compound	space group	case	method	remark	result
PbFI	-	2D slab, ε_yy = +2%, other strain components zero, y in-plane and ⊥ shortest lattice vector	PBEsol	-	lowest optical phonon at the zone centre (negative if imaginary) 35.80 cm⁻¹
monoclinic C₂H₁₂Ga₂N₂	P2₁/c	at 8 GPa	LDA	-	hole mass (harmonic mean over directions) 1.353 m_e
tetragonal LiBSe₂	I4̄2d	-	PBEsol	-	volume 17.5 Å³/atom
monoclinic Nb₁₂WO₃₃	-	(100) biaxial strain, ε = +1%	r2SCAN	-	theoretical smallest direct gap 2.598 eV
monoclinic K₄CuAgSbBi	Cm	uniaxial [001] strain of +0.5%	evGW@r2SCAN	-	theoretical smallest direct gap 2.215 eV
SiGeS4	I-4	-3% biaxial strain in the (100) plane, other dimensions held	LDA	-	theoretical smallest direct gap 2.613 eV
orthorhombic CSi₄	Imm2	(001) biaxial strain, ε = +3%	PBEsol	doubtful: the k-mesh, or the interpolation on it, may be too coarse	density of states within about 0.2 eV of the Fermi level 0.048 states/eV per atom
Cd3ZnHg2O6	C2/c	-	r2SCAN	doubtful	hole mass (harmonic mean over directions) 1.045 m_e
orthorhombic Ti₃Co₂Cu₂Al	Pmm2	-	r2SCAN	doubtful: it includes the strain energy of another functional's geometry	energy of formation -0.16 eV/atom
tetragonal CaSnSb₂	I4̄2d	-	HSE06	doubtful: it includes the strain energy of another functional's geometry	energy of formation -0.36 eV/atom
monoclinic CaSc₂TiP₄	P2/m	-	r2SCAN	-	density of states within about 0.2 eV of the Fermi level 0.153 states/eV per atom
monoclinic Mg₂Nb₂O₇	C2/m	-	r2SCAN	-	mean electron mass 1.98 m_e
TaCo3	R-3m	-	PBEsol	-	density of states within about 0.4 eV of the Fermi level 1.121 states/eV per atom
rhombohedral CaSbO₃	R3̄	in the CaBiO₃ lattice	HLE17	-	mean electron mass 0.49 m_e
rhombohedral MgTiCl₆	R3̄	-	HSE06	-	onset of strong absorption (10 per μm) 3.410 eV; reflectance at 589 nm 13.35 %; refractive index at 589 nm 2.151; extinction coefficient at 589 nm 0.000; refractive index at 193 nm 1.395; extinction coefficient at 193 nm 0.554
GaB2NSb2	P3m1	-	HSE06	-	density of states within about 0.2 eV of the Fermi level 0.061 states/eV per atom; shear modulus (Hill average) 78.95 GPa; Young's modulus (Hill average) 191.2 GPa; elastic constant C11 227.4 GPa; elastic constant C12 57.45 GPa; elastic constant C13 38.43 GPa
rhombohedral NaCdF₃	R3c	uniaxial [112̄0] strain of -1%	HSE06	-	onset of strong absorption (10 per μm) 6.959 eV; reflectance at 589 nm 2.504 %; refractive index at 589 nm 1.376; extinction coefficient at 589 nm 0.000; refractive index at 193 nm 1.573; extinction coefficient at 193 nm 0.028
orthorhombic V₂CSn	Ama2	-	PBEsol	-	volume 15.6 Å³/atom
rhombohedral Mg₅Ni₃O₈	R3̄m	parallel spins	PBEsol	-	volume 9.1 Å³/atom
CaNiF6	R-3	-	HSE12s	doubtful	mean electron mass 4.35 m_e
KNaPH	P3m1	-	AM05	-	lowest optical phonon at the zone centre (negative if imaginary) 72.72 cm⁻¹
Cu2ZnSiS2Se2	Fmm2	at 8 GPa	PBEsol	-	hole mass (harmonic mean over directions) 0.379 m_e
orthorhombic MnGe₄	Fmmm	-	r2SCAN	-	theoretical band gap 0.00 eV
orthorhombic BaEuAg₂Cu₂Ge₄	C222	uniaxial [001] strain of +2%	HISS	-	theoretical band gap 0.00 eV
cubic Hf₂Rh₆C	Fm3̄m	-	PET-OMat-S (machine-learned potential)	without LO-TO splitting	top optical phonon 555 cm-1
tetragonal Pt₉AuSn₂	P4/mmm	-	PET-OMat-S (machine-learned potential)	-	bulk modulus 196 GPa
AgZn5	Cmmm	-2.4% biaxial strain in the (001) plane	N12	-	density of states within about 0.2 eV of the Fermi level 0.302 states/eV per atom
orthorhombic Mn₂SeTe	Pmmn	biaxially strained by +3% in the (001) plane, cell otherwise fixed	PBEsol+DMFT	not the ground state	largest lasting moment of a d shell in the paramagnet 4.477 μB; largest instantaneous moment of a d shell 4.519 μB
trigonal WMoCo₈Al₂	P3m1	-	PET-OMat-S (machine-learned potential)	-	volume 12.0 Å³/atom
monoclinic C₇H₁₁NO₄	P2₁	-	DD-r2SCANH	-	theoretical smallest direct gap 8.628 eV
monoclinic In₂Al₂P₃Sb	Cm	-	MACE-MPA-0+D3(BJ) (machine-learned potential)	-	lowest optical phonon at the zone centre (negative if imaginary) 48.49 cm⁻¹
tetragonal Rb₅AuO₂Se	P4/mmm	-	HSE06	-	theoretical band gap 2.45 eV